crystal & symmetry & case & method & remark & result \\
\hline
L12 Ni3Fe & Pm-3m & -3% uniaxial strain along [110] & EAM (force field) & without LO-TO splitting & highest Γ-point phonon frequency 330 1/cm \\
ZnAu₂GeTe₂Se₂ & P1, no. 1 & - & vdW-DF-C09 & - & E_f 0.0 eV atom⁻¹ \\